| Formula | Space group | System | Theory | Remark | Result |
|---|---|---|---|---|---|
| barium ruthenate (BaRuO3) | P63mc, No. 186 | - | PBEsol+DMFT | - | largest lasting moment of a d shell in the paramagnet 0.761 μB; largest instantaneous moment of a d shell 1.659 μB |
| CrGaAl2 | I4/mmm, No. 139 | neutral gallium on the chromium site, 32-atom supercell | PBEsol+DMFT | - | largest lasting moment of a d shell in the paramagnet 1.897 μB; largest instantaneous moment of a d shell 2.629 μB |
| Co4Pd2Ni | R3m, No. 160 | - | PBEsol+DMFT | - | largest lasting moment of a d shell in the paramagnet 1.506 μB; largest instantaneous moment of a d shell 1.846 μB |
| NiBiTe | Pmn21, No. 31 | (100) surface, film thickness 11.9 Å | PBEsol+DMFT | - | largest lasting moment of a d shell in the paramagnet 0.127 μB; largest instantaneous moment of a d shell 0.985 μB; mass enhancement of the quasiparticles 1.228 |
| FePdNi2B2 | Fmm2, No. 42 | - | PBEsol+DMFT | - | largest lasting moment of a d shell in the paramagnet 1.425 μB; largest instantaneous moment of a d shell 2.171 μB; mass enhancement of the quasiparticles 2.510 |
| Fe2Si | P-3m1 | Be substituting for Si, 1 in 12 | PBEsol+DMFT | - | largest lasting moment of a d shell in the paramagnet 2.273 μB; largest instantaneous moment of a d shell 2.557 μB |
| K2MnHgCl6 | P-1, No. 2 | (110) surface, film thickness 10.8 Å | PBEsol+DMFT | not the ground state | largest lasting moment of a d shell in the paramagnet 4.870 μB; largest instantaneous moment of a d shell 4.883 μB |
| MgHfNiZn | F-43m, No. 216 | - | PBEsol+DMFT | - | largest lasting moment of a d shell in the paramagnet 0.085 μB; largest instantaneous moment of a d shell 0.994 μB; mass enhancement of the quasiparticles 1.150 |
| MgTi2Ir2Co2Al | P-4m2, No. 115 | - | PBEsol+DMFT | - | largest lasting moment of a d shell in the paramagnet 0.455 μB; largest instantaneous moment of a d shell 1.570 μB |
| LaNiO2 | P4/mmm, No. 123 | - | PBEsol+DMFT | - | largest lasting moment of a d shell in the paramagnet 0.754 μB; largest instantaneous moment of a d shell 1.082 μB |
| MgMnAu2 | - | thin (110)-oriented layer, thickness ≈ 9 Å, Cd substituted for the outermost Mg | PBEsol+DMFT | - | largest lasting moment of a d shell in the paramagnet 3.847 μB; largest instantaneous moment of a d shell 3.915 μB |
| IrCo5 | P-62m | - | PBEsol+DMFT | - | largest lasting moment of a d shell in the paramagnet 0.647 μB; largest instantaneous moment of a d shell 1.600 μB; mass enhancement of the quasiparticles 1.863 |
| SmCoSb2 | P4/nmm | (100) surface, 4.3 Å film | PBEsol+DMFT | - | largest lasting moment of a d shell in the paramagnet 0.297 μB; largest instantaneous moment of a d shell 1.427 μB; mass enhancement of the quasiparticles 1.335 |
| MnCo5Ni2 | P4/mmm, No. 123 | neutral missing cobalt atom (next to 8 Co and 4 Ni), 32-atom supercell | PBEsol+DMFT | - | largest lasting moment of a d shell in the paramagnet 3.383 μB; largest instantaneous moment of a d shell 3.590 μB |
| MnRu4FeGa2 | P4/mmm, No. 123 | - | PBEsol+DMFT | - | largest lasting moment of a d shell in the paramagnet 2.954 μB; largest instantaneous moment of a d shell 3.256 μB |
| La2VPt3Si4 | P-4m2 | neutral Pt interstitial, 30-atom cell | PBEsol+DMFT | - | largest lasting moment of a d shell in the paramagnet 1.665 μB; largest instantaneous moment of a d shell 2.448 μB |
| MnCuGa | P63/mmc, No. 194 | (10-10) surface, film thickness 10.6 Å | PBEsol+DMFT | - | largest lasting moment of a d shell in the paramagnet 3.547 μB; largest instantaneous moment of a d shell 3.692 μB |
| 1T-niobium disulfide | - | - | PBEsol+DMFT | - | largest lasting moment of a d shell in the paramagnet 0.156 μB; largest instantaneous moment of a d shell 1.674 μB; mass enhancement of the quasiparticles 1.116 |
| MnPtGe | P-6m2, No. 187 | - | PBEsol+DMFT | - | largest lasting moment of a d shell in the paramagnet 3.658 μB; largest instantaneous moment of a d shell 3.789 μB |
| AgCu3Al12 | Fmmm, No. 69 | substitutional iron on the copper site (next to 4 Ag and 8 Al), 1 of 6 replaced | PBEsol+DMFT | - | largest lasting moment of a d shell in the paramagnet 0.788 μB; largest instantaneous moment of a d shell 1.860 μB |
| ε-dititanium nitride | P42/mnm, No. 136 | - | PBEsol+DMFT | - | largest lasting moment of a d shell in the paramagnet 0.068 μB; largest instantaneous moment of a d shell 1.562 μB |
| SrNiCu2 | R-3m, No. 166 | (10-10) surface, film thickness 3.6 Å | PBEsol+DMFT | - | largest lasting moment of a d shell in the paramagnet 0.501 μB; largest instantaneous moment of a d shell 0.954 μB; mass enhancement of the quasiparticles 1.914 |
| LaScNi2Sn2 | P-3m1, No. 164 | (10-10) surface, film thickness 3.8 Å | PBEsol+DMFT | - | largest lasting moment of a d shell in the paramagnet 0.116 μB; largest instantaneous moment of a d shell 0.987 μB; mass enhancement of the quasiparticles 1.173 |
| CuAsF5 | C2/c, No. 15 | substitutional sulfur on the fluorine site (next to 1 As), 1 of 20 replaced | PBEsol+DMFT | not the ground state | largest lasting moment of a d shell in the paramagnet 0.993 μB; largest instantaneous moment of a d shell 1.049 μB |